Simulation summary

[MACE-MPA-0 (machine-learned potential)] Y2ScInN4 in P4/mmm, -1.5% biaxial strain in the (001) plane: volume per atom = 13.3 Å³/atom
[PET-OMAD-S (machine-learned potential)] Cs3Rb2CuSb2 in R-3m, +4.5% shear strain between [0001] and [11-20]: E(ε) − E(0) = 1.828 meV per atom, τ_shear = 0.335 GPa
[r²SCAN] L12 Co3Nb: volume per atom = 11.7 Å³/atom
[r2SCAN+SOC] MoW3Si8 in P4/mmm, No. 123: DOS near E_F (about ±0.4 eV) = 0.090 states/eV per atom